Compound; Symmetry; Case; Method; Remark; Result
V₇Ta; I4/mmm; at 12 GPa; r²SCAN; -; volume change -5.526 %
Mn2Fe3Pt2Pd; Pmm2; -; GGA-PBEsol; not the ground state; "crystal density 12.03 g/cm³; avg. NN distance rNN 2.570 Å; a-axis length 3.345 Å; lattice parameter b 5.634 Å; unit cell dimension c 5.668 Å; mean Pd-site bond distance (CN = 12) 2.715 Å"
MnFeO₃; P2₁/m; at 4 GPa; GGA-PBEsol; -; net magnetization 1.4 μ_B/atom
AlNb₂C; P6₃/mmc; cell parameters taken from Nb₂InC; GGA-PBEsol; -; electronic density of states near the Fermi level (within about 0.2 eV) 0.436 states/eV per atom
ordered NiGe₀.₅Si₀.₅; P4/nmm; -1.5% (001) biaxial strain; GGA-PBEsol; doubtful; "electronic density of states near the Fermi level (within about 0.2 eV) 0.294 states/eV per atom; energy relative to the unstrained structure 5.120 meV atom⁻¹"
ordered PbS₀.₅Se₀.₅; R3m; -; rVV10; -; lowest zone-center optical phonon frequency (negative if imaginary) 39.42 1/cm
C₄H₁₁NO₂; P2₁/c; at 4.5 GPa; r2SCAN+D3(BJ); -; lowest zone-center optical phonon frequency (negative if imaginary) 87.63 1/cm
V₅Se₂; I4/mmm; applied [100]–[001] shear of +1.5%; HSE06+D3(BJ); -; computed band gap 0.0 eV